{"formula": "Ga2AlP3", "sg": "Cm", "case": "neutral Al vacancy (site 1 of 2), 36-atom cell", "xc": "AM05", "remark": "doubtful: the moment doesn't fit the electron count, so bands are partly filled on this k-mesh", "total magnetization of the cell [Bohr magnetons]": 1.278, "largest on-site spin moment [Bohr magnetons]": 0.198}
{"formula": "Rb2CuTaS4", "sg": "Fddd", "case": "neutral Rb vacancy, 32-atom cell", "xc": "r2SCAN", "total magnetization of the cell [Bohr magnetons]": 1, "largest on-site spin moment [Bohr magnetons]": 0.121}
{"formula": "BaNCOI", "sg": "No. 62", "case": "carbon-site phosphorus, site fraction 1/8", "xc": "r2SCAN+rVV10", "total magnetization of the cell [Bohr magnetons]": 1, "largest on-site spin moment [Bohr magnetons]": 0.201}
{"formula": "cinnabar-type CdTe", "sg": "No. 152", "case": "cadmium-site vanadium, site fraction 1/12", "xc": "mTASK", "total magnetization of the cell [Bohr magnetons]": 3, "largest on-site spin moment [Bohr magnetons]": 2.872}
{"formula": "PbBiO2Cl", "sg": "No. 11", "case": "bismuth-site germanium, site fraction 1/8", "xc": "vdW-DF-cx", "total magnetization of the cell [Bohr magnetons]": 0.999, "largest on-site spin moment [Bohr magnetons]": 0.312}
{"formula": "Sr3ScCrO6", "sg": "R-3c", "case": "Ba substituting for Sr, 16.7% Ba", "xc": "PBEsol+U", "remark": "not the ground state", "total magnetization of the cell [Bohr magnetons]": 6, "largest on-site spin moment [Bohr magnetons]": 2.424}
{"formula": "LaBi2AlO6", "sg": "No. 146", "case": "lanthanum-site strontium, site fraction 1/4", "xc": "HSE06", "total magnetization of the cell [Bohr magnetons]": 1, "largest on-site spin moment [Bohr magnetons]": 0.150}
{"formula": "PbCd3Se2Te2", "sg": "No. 8", "case": "tellurium-site arsenic (next to 4 Cd), site fraction 1/8", "xc": "r2SCAN+rVV10", "remark": "doubtful", "total magnetization of the cell [Bohr magnetons]": 0.101, "largest on-site spin moment [Bohr magnetons]": 0.008}
{"formula": "Na2LiScCl6", "sg": "No. 146", "case": "neutral antisite scandium on the sodium sublattice (site 2 of 2), 40-atom supercell", "xc": "r2SCAN", "total magnetization of the cell [Bohr magnetons]": 2, "largest on-site spin moment [Bohr magnetons]": 0.516}
{"formula": "GaAlS3", "sg": "No. 155", "case": "sulfur-site phosphorus (site 1 of 2), site fraction 1/24", "xc": "r2SCAN", "total magnetization of the cell [Bohr magnetons]": 1, "largest on-site spin moment [Bohr magnetons]": 0.385}
{"formula": "Y4S3O4", "sg": "Amm2", "case": "neutral Y vacancy (site 1 of 3), 33-atom cell", "xc": "r2SCAN", "remark": "doubtful: the moment doesn't fit the electron count, so bands are partly filled on this k-mesh", "total magnetization of the cell [Bohr magnetons]": 1.525, "largest on-site spin moment [Bohr magnetons]": 0.500}
{"formula": "CuI", "case": "neutral iodine vacancy in a sheet, 36-atom supercell", "xc": "optPBE-vdW", "remark": "doubtful: the moment doesn't fit the electron count, so bands are partly filled on this k-mesh", "total magnetization of the cell [Bohr magnetons]": 0.547, "largest on-site spin moment [Bohr magnetons]": 0.052}
{"formula": "chalcopyrite CuGaS2", "sg": "I-42d", "case": "Zr substituting for Cu, 1 in 8", "xc": "HSE06", "remark": "doubtful", "total magnetization of the cell [Bohr magnetons]": 1}
{"formula": "wurtzite GaN", "sg": "P63mc", "case": "Rh substituting for Ga, 1 in 18", "xc": "r2SCAN", "total magnetization of the cell [Bohr magnetons]": 2, "largest on-site spin moment [Bohr magnetons]": 1.121}
{"formula": "Sr2Bi2O5", "sg": "Pnma", "case": "Cd substituting for Bi (site 2 of 2), 1 in 8", "xc": "r2SCAN", "total magnetization of the cell [Bohr magnetons]": 0.949, "largest on-site spin moment [Bohr magnetons]": 0.358}
{"formula": "ordered Ga0.75Al0.25P0.5As0.5", "sg": "No. 115", "case": "arsenic-site germanium, site fraction 1/8", "xc": "PBEsol", "remark": "doubtful", "total magnetization of the cell [Bohr magnetons]": 0.092, "largest on-site spin moment [Bohr magnetons]": 0.017}